First-principles data

Within HSE06 on r²SCAN geometries, a Zn atom (neighbours O at 1.90, 2.02, 2.04 and 2.32 Å; H at 1.78 Å; nearest metal Zn at 2.93 Å; 1.78 Å from the defect) at an O vacancy holding two H (charge +1; as two H on metals; the missing O was bonded to 2 In, 1 Ga and 1 Zn; nearest metals Ga at 2.1 Å, In at 2.2 Å, Zn at 2.3 Å, In at 2.5 Å and Zn at 3.2 Å) in amorphous InGaZnO4 (remark: a learned potential made the glass; the structure isn't a minimum in HSE06; the isotropic part lacks core polarization; this form is never the stable one in HSE06) is found to have a ⁶⁷Zn isotropic hyperfine parameter A_iso of -33.0 MHz, a ⁶⁷Zn hyperfine tensor eigenvalue closest to zero of -18.3 MHz, a principal ⁶⁷Zn HFCC (middle in magnitude) of -35.9 MHz and a largest-magnitude principal component of the zinc-67 hyperfine interaction of -44.9 MHz.
Within r²SCAN+rVV10, a gain peak (mostly the Si-H stretch of SiH3 bonded to Si; the higher in wavenumber of 2 such) in the infrared difference spectrum (after less before, reacting groups only, field normal to the surface, 20 cm-1 line width) of the step Si2H6(g) → Si2H5* + H* (at neighbouring atoms of two dimers in one row (bare Si and bare Ge)) on clean Si(001)-2×1 (2.4 nm² cell) (remark: not checked against measurements; this method's intensities are noisy on Si and Ge, and weak ones by twofold or more; the product may have lower forms) is found to have an IR intensity gain per cell, expressed as a single line of equal peak height of 48 km/mol.
the FCC Cu symmetric tilt grain boundary (Σ29, tilt axis [001], plane (520)) was studied in RPBE (remark: not checked against measurements), where its work of separation, W_sep equals 1.93 J m⁻².
Within ωB97M-V//PBE0-D3(BJ), gaseous NiCl2(CO) (remark: a ground state's spin is unsure) is found to have a ground-state 2S+1 of 3.
Within r2SCAN, one bromine atom captured by a single vacancy in cubic W (wolfram) (space group Im-3m, #229) (vacancies in thermal equilibrium, Br₂ partial pressure of 1 bar, neglecting compound formation) (remark: not checked against measurements) is found to have a base-10 logarithm of the solid solubility of bromine at 100 °C in atoms per matrix atom of -71.1, a base-10 logarithm of the solid solubility of bromine at 400 °C in atoms per matrix atom of -41.0 and a base-10 logarithm of the solid solubility of bromine at 800 °C in atoms per matrix atom of -27.0.
H transfer to the surface, SiH₃OC(CF₃)(CHC(CF₃)(O))* → SiH₂OC(CF₃)(CHC(CF₃)(O))* + H*, on Ir(211) was studied in RPBE//rev-vdW-DF2 (remark: not checked against measurements; a pose with a barely broken bond is lower), where its ΔE_rxn (species adsorbed separately) equals -1.55 eV.
A surface O atom (bonded to Si, and to Hf of the adsorbate; 0.3 Å below the adsorbate-free surface's top heavy atom; one of 2 alike) beside the adsorbed product of the step O-H* + O-Hf(OH)3* → (O)2Hf(OH)2* + H2O (earlier: HfCl4 binds at O-H and loses Cl as HCl, then H2O replaces the grafted group's Cl with OH, releasing HCl (three times)) on amorphous SiO₂ with a surface OH density of 4.1 nm⁻² (adsorbed at an areal density of 0.69/nm²) was studied in HSE06 ΔSCF on r²SCAN+rVV10 geometries (remark: its lab check passed, but had no case like this; one small patch, and a learned potential made the glass; the surface is metastable, as it has a lower form; the product may have lower forms), where its O 1s binding energy (referenced to the vacuum level of the adsorbate-free surface, calibrated to one measured line) equals 537.17 eV and its XPS chemical shift of O 1s from the substrate component equals -1.00 eV.
*CH₃C(O)₂CHC(CH₂)O → *CH₃C(O)₂CHC(CH)O + *H over Mo(110) was studied in RPBE//rev-vdW-DF2 (remark: not checked against measurements), where its ΔE_rxn (species adsorbed separately) equals -0.23 eV.
Within r2SCAN, H interstitial in an amorphous In-Zn mixed oxide (In:Zn = 2:1 by moles of metal) (168-atom cell, configuration 7) (remark: a learned potential made the glass; the activation energy is too high, to judge by measurements) is found to have a long-range migration barrier from the lowest-energy site, charge state +1 of 1.35 eV.
An oxygen divacancy (V_O–V_O) in cubic yttrium sesquioxide (space group Ia-3, #206) (charge +1, spin 1/2, about C2 symmetry, nucleus: Y with 4 O at 2.23 to 2.24 Å, with the most spin) was studied in r²SCAN on HSE06 geometries (remark: hardly checked against measurements for such a metal; the orbital term is left out, and may be large; the isotropic part lacks core polarization), where its isotropic HFCC of ⁸⁹Y equals 16.4 MHz and its ⁸⁹Y uniaxial hyperfine constant (A∥ − a_iso)/2 equals -6.38 MHz.
W on the Co site at the Σ11 (113)[1-10] symmetric tilt grain boundary in fluorite CoSi₂ (1 solute atom per 0.94 nm²) was studied in RPBE (remark: not checked against measurements; the fracture surfaces are metastable), where its Rice-Wang change in work of separation per solute atom, solute left in its as-cleaved position (negative if embrittling) equals 0.70 eV.
Within ωB97X-D3(BJ), the gas-phase reaction Al(CH3CH(CH3)O)(CH3)2 + SiH(OSiH3)3 → Al(Si(OSiH3)3)(CH3CH(CH3)O)(CH3) + CH4 (second reactant: a molecular model of a hydride; surface modeled: silica) is found to have a d(Al–Si) of the new bond in the first product of 2.44 Å, a MBO(Al–Si) for the new bond in the first product of 0.85, a q_Hirshfeld(Al) in product 1 of 0.48 e, a H-C distance (new bond, second product) of 1.10 Å and a Mayer bond order between the newly bonded H and C atoms in the second product of 1.00.
One HCl molecule in H-containing amorphous SiOCN (11 at.% H, simulated as Si₄₀O₄₀N₁₈C₁₀H₁₄) was studied in transition-state theory on r²SCAN on r²SCAN+rVV10 geometries (remark: not checked against measurements; the glass is a bond-switching model; may hold only below about 10^3 Pa; for the intact gas, which may also react with the glass; uncertain by an order of magnitude or more; a real film may be far more permeable), where its log10 P (P in mol m⁻¹ s⁻¹ Pa⁻¹, dilute gas, 25 °C, median of 5 cells) equals -39.5.
tetragonal MoSi₂ (moly disilicide) (space group I4/mmm, #139) (C11b, tension ∥ [001], all other σ_ij = 0) was studied in RPBE (remark: the same calculation in r2SCAN missed its lab check; in r2SCAN an instability sets in before the peak), where its ideal tensile strength (ITS, first local maximum in true stress) equals 33.4 GPa.
A C atom (bonded to H, 2 C and Ru; one of 4 alike) of intact adsorbed tricarbonyl(1,3-cyclohexadiene)ruthenium on bare TiN(100) (coverage 0.86 per nm²) was studied in RPBE ΔSCF on r²SCAN+rVV10 geometries (remark: not checked against measurements; the hole is probably overscreened in this small cell; a charge-transfer final state, so the main line may lie higher), where its core-level C 1s binding-energy shift (relative to C bonded to H, 2 C and Ru in gaseous Ru(chd)(CO)3, 1.43, 1.51 and 2.22 Å from its heavy neighbours, after adding the adsorbate-free surface's work function) equals -2.74 eV.
gaseous BrNO (name: nitrosyl bromide) was studied in ωB97M-V//ωB97X-D3(BJ) (remark: not checked against measurements), where its vertical ionization energy equals 10.47 eV, its AIE equals 9.81 eV, its EA_v equals 1.44 eV and its adiabatic electron affinity for forming the anion as weakly bound fragments equals 2.40 eV.
the gas-phase electron-impact dissociative ionization SeF₅ + e⁻ → F⁺ + SeF₄ + 2e⁻ was studied in CCSD(T)//ωB97X-D3(BJ) (remark: not checked against measurements), where its 0 K thermochemical limit for the reaction equals 18.53 eV.
Within r²SCAN+rVV10, a free-standing (001) film of 6 cation layers cut from brookite (Pbca) TiO2 (indexed on a 9.2 × 5.4 × 5.1 Å cell, with 1 NH3 taken up on each face per 50 Å² cell) (remark: not checked against measurements) is found to have a distance between cation planes 1 and 2, counting inward from the surface (average of top and bottom faces) of 2.525 Å, a distance between cation planes 2 and 3, counting inward from the surface (average of top and bottom faces) of 2.597 Å and a distance between cation planes 3 and 4, counting inward from the surface (average of top and bottom faces) of 2.550 Å.
Within rev-vdW-DF2, CH₂C(C)CH₂/Al₃Ta(110) (Al-terminated) is found to have a closest C(ads)–Al(surf) contact of 1.97 Å, a closest C(ads)–Ta(surf) contact of 2.40 Å, a largest C-C bond length inside the adsorbate of 1.48 Å and an internal C-H bond length of the adsorbate of 1.10 Å.
FeB-type titanium monosilicide ((101)-oriented single crystal, current direction [010], completely diffuse boundary scattering at the surfaces) was studied in r²SCAN + a Boltzmann size-effect model (remark: not checked against measurements; its bulk resistivity comes from a calculation that missed its lab check), where its line resistivity at 295 K (5 nm CD, aspect ratio 1) equals 75.4 μΩ cm, its line resistivity at 295 K (10 nm CD, aspect ratio 1) equals 48.2 μΩ cm and its line resistivity at 295 K (20 nm CD, aspect ratio 1) equals 34.0 μΩ cm.
The reaction Si-O + H2 → Si-H + H-O of one molecule with one Si-O bond in porous organosilicate glass (SiCOH) with two methyl groups to three Si (modelled as Si27C18O45H54) (at one 1.61 Å bond picked as typical, with the attacked Si bonded to 4 O, and the leaving O to 2 Si at an angle of 143° to the bond) was studied in transition-state theory on r²SCAN+rVV10 (remark: not checked against measurements; the glass is a bond-switching model; no tunnelling or back reaction), where its log10(A/s⁻¹) at 25 °C (ZPE term included in A) equals 8.5, its log₁₀ k (k in s⁻¹, from the reactant complex, 400 °C) equals -12.1, its log10 of the number of reactions per bond per second at 400 °C when equilibrated with the gas at 1 bar equals -14.0, its log10(A/s⁻¹) at 400 °C (ZPE term included in A) equals 8.5, its log₁₀ k (k in s⁻¹, from the reactant complex, 900 °C) equals -3.4 and its log10 of the number of reactions per bond per second at 900 °C when equilibrated with the gas at 1 bar equals -5.2.
The reaction O-H* + Hf(NMe2)4 → O-Hf(NMe2)3* + HNMe2 (Hf(NMe2)4 = tetrakis(dimethylamido)hafnium) at a full inhibitor layer of (diethylamino)trimethylsilane (bound by SiMe3(NEt2) + H* → SiC3H9* + C4H11N; 2.5 per nm²) on amorphous HfO2 with 6.7 OH per nm² (1.19 nm² cell) was studied in r²SCAN+rVV10 (remark: one patch of a glass that a learned potential made), where its interatomic distance between the reacting hydrogen and nitrogen atoms at the transition state equals 1.52 Å, its interatomic distance between the reacting hafnium and oxygen atoms at the transition state equals 2.26 Å, its interatomic distance between the reacting oxygen and hydrogen atoms at the transition state equals 1.09 Å and its interatomic distance between the reacting hafnium and nitrogen atoms at the transition state equals 2.23 Å.
Within r2SCAN, an O atom (bonded to 3 In; 3.62 Å from the defect) at interstitial H (charge +1; as a hydroxyl; nearest metals In at 2.5 Å, In at 2.7 Å, Ga at 2.7 Å, In at 2.8 Å and In at 2.9 Å) in a-In–Ga–Zn–O with cation ratio In:Ga:Zn = 10:1:1 (remark: not checked against measurements; a learned potential made the glass; includes a lasting rearrangement of the glass; without the cell's charged background, about 0.2 eV higher per unit of positive charge; with the core hole its sign may differ) is found to have an initial-state O 1s core-level binding energy shift relative to the O average in the defect-free film of -0.50 eV and an initial-state contribution to the O 1s binding energy shift, referenced to the same atom with no defect present of -0.26 eV.
Interstitial Ni (Niᵢ) in alpha-germanium(II) telluride (space group R3m, #160) (at the chemical-potential limit giving the lowest formation energy, Δμ(Ni) = -0.57 eV (elemental reference)) was studied in r²SCAN+rVV10 with HSE06 band edges (remark: a lower state may be missing; the defect may not keep this charge in a larger cell; not checked against measurements), where its E_form at the VBM (q = +3) equals 2.01 eV, its E_form at the VBM (q = -1) equals 2.21 eV and its E_form at the VBM (q = -2) equals 3.06 eV.